DFT results

We ran DFT-r2SCAN on CuRh3Te6 (R-3, #148) and found that its magnetic moment per atom is 0.00 μ_B/atom.

When K2HfTeO6 (Fm-3m, #225) is calculated with DFT-r2SCAN, the magnetic moment per atom is 0.00 μ_B/atom.